DD-r²SCAN gives the F-C pair (F_C–C_Si) in 4H-SiC (on h-site Si and k-site C, then h-site C and h-site Si after taking an electron, spin moment 1 μB for charge -2 and 0 μB for charge -3, metastable state at charge -3) (remark: one charge is never the lowest (negative U); such barriers missed their lab check, and real ones can be far lower) a classical barrier for electron capture at charge state -2 (configuration-coordinate diagram) of 0.05 eV and a Marcus electron-capture barrier, q = -2 of 0.04 eV.
rev-vdW-DF2//r²SCAN+rVV10 predicts that the reaction B-O-H* + Ti(OMe)4 → B-O-Ti(OMe)3* + MeOH (next cycle's ligand exchange; following O-H* + BCl3 → O-BCl2* + HCl and then O-BCl2* + H2O → O-BCl(OH)* + HCl and then O-BCl(OH)* + H2O → O-B(OH)2* + HCl; the grafted B is bonded to one O of the surface) on α-cristobalite SiO2(101) with a single-silanol density of 4.9 nm⁻² (in-plane supercell area of 1.63 nm²) (remark: not checked against measurements) has an adsorption energy E_ads of the reactant (negative = exothermic) of -1.08 eV, an overall reaction energy ΔE (isolated reactants → isolated products) of -0.34 eV, an energy of the adsorbed products relative to the separated reactants, prior to desorption of -0.97 eV and a ΔE_des (gaseous product) of 0.63 eV.
ωB97M-V/SMD//B3LYP-D4 with 12 explicit outer waters predicts that the aqueous deprotonation reaction [Cd(H3SiO4)(H2O)5]⁺ → [Cd(H3SiO4)(OH)(H2O)4] + H⁺ (ligand, in any protonation state: silicate) (remark: this method missed its lab check; the method's mean absolute error on like measurements is 1.6 log units) has an acid dissociation exponent at 25 °C of 9.2 and a standard-state reaction Gibbs free energy (25 °C) of 52.5 kJ/mol.
HSE06 ΔSCF on r²SCAN geometries predicts that an In atom (neighbours O at 2.11, 2.11, 2.15, 2.21 and 2.55 Å; H at 1.79 Å; nearest metal Ga at 3.10 Å; 1.79 Å from the defect) at interstitial H (charge -1; as H on metal; nearest metals In at 1.8 Å, In at 1.8 Å, Ga at 3.0 Å, Ga at 3.1 Å and In at 3.3 Å) in amorphous In-Ga mixed oxide with a molar In-to-Ga ratio of 2:1 (remark: not checked against measurements; a learned potential made the glass; usually not the lowest form at this charge; without the cell's charged background, about 0.2 eV higher per unit of positive charge) has an In 3d XPS binding energy shift vs. the mean over In atoms in the defect-free film of -0.26 eV.
rev-vdW-DF2 gives SiHCl3 on Ni/Si-terminated NiSi(111) with 1.7 preadsorbed CH2CHCH2 per nm² (in-plane cell area 1.16 nm²) (remark: this method missed its lab check on clean surfaces) an adsorbate binding energy (negative = attractive) of -0.44 eV and an E_ads − E_ads(clean surface), positive if weaker of -0.04 eV.
DFT (r2SCAN) predicts that C on Si's site next to S on Si's site in diamond cubic Si (Fd-3m) (net spin 1 μB at charge +1 and 0 μB at charge 0) (remark: such values missed their lab check) has an emission bandwidth at 0 K for electron capture by a center of charge +1 of 0.13 eV.
RPBE//rev-vdW-DF2 gives the surface reaction Hf(NH3)I3_ads → HfI3_ads + NH3_ads at the Hf/N-terminated (100) surface of HfN (remark: this method puts whole depositions too far uphill) a ΔE of reaction with adsorbates at infinite separation of 0.07 eV.
hybrid DFT (HSE06) predicts that the Ge-Al pair (Ge_La–Al_La) in hexagonal La2O3 (P-3m1) (minimum-energy configuration at every charge state) (remark: depends on the cell's size; not checked against measurements) has a change in defect formation energy at -1.5% volumetric strain under hydrostatic deformation, charge state -3, Fermi level at the VBM of 103 meV, a change in defect formation energy at +1.5% volumetric strain under hydrostatic deformation, charge state -3, Fermi level at the VBM of -139 meV, a ΔE_form (-2% biaxial strain, (001) plane, q = -3, E_F at VBM) of -45 meV, a ΔE_form (+2% biaxial strain, (001) plane, q = -3, E_F at VBM) of -583 meV, a strain-induced shift in formation energy for the lowest-energy defect orientation, uniaxial stress along [100], -1% strain, q = -3, E_F = E_VBM of -148 meV and a strain-induced shift in formation energy for the lowest-energy defect orientation, uniaxial stress along [100], +1% strain, q = -3, E_F = E_VBM of -154 meV.
DFT (r2SCAN) gives interstitial O in amorphous In-Ga-Zn oxide (In:Ga:Zn = 2:1:3) (at a site where it rests at charge 0 as a peroxide ion, with O bonded to Zn at 1.98 Å, Zn at 2.06 Å, Zn at 2.07 Å, and O bonded to Zn at 1.92 Å, In at 2.20 Å) (remark: a learned potential made the glass; not checked against measurements, and a related check on crystals missed; a single hole may be bound too weakly; one site in one model) a trap depth E_c − E_t (1-/0) of 0.54 eV, a trap depth E_c − E_t (2-/1-) of 0.81 eV, a trap level E_t − E_v (1-/0) of 0.59 eV and a trap level E_t − E_v (2-/1-) of 0.32 eV.
hybrid DFT (HSE06) predicts that interstitial P in normal spinel MgAl2O4 (remark: a lower state may be missing; the host's gap may be too narrow; this method missed its lab check) has a trap level E_t − E_v (1-/0) of 5.04 eV and a trap depth E_c − E_t (1-/0) of 2.14 eV.
rev-vdW-DF2 on r²SCAN+rVV10 geometries predicts that the reaction Si-O + NH3 → Si-NH2 + H-O of one molecule with one Si-O bond in amorphous SiOₓ with x = 1.5 (modelled as Si44O66) (at one 1.63 Å bond picked for a low transition state, with the attacked Si bonded to 3 O and 1 Si, and the leaving O to 2 Si at an angle of 157° to the bond) (remark: barely checked against measurements; the glass is a bond-switching model; probably about 0.2 eV too low, to judge by coupled cluster on molecules; the highest of 2 saddles; a higher saddle may lie on the way) has a TS energy (relative to the isolated molecule and bare glass) of 0.84 eV and an energy barrier relative to the most stable pre-reaction complex at the bond of 1.11 eV.
PBEsol on HSE06 geometries predicts that Co on Al's site in alpha-Al2O3 (R-3c) (charge -1, spin 3/2, about C3 symmetry) has a total spin population on the Al atoms of 0.02 electrons, a total spin population on the Co atoms of 2.56 electrons and a total spin population on the O atoms of 0.43 electrons.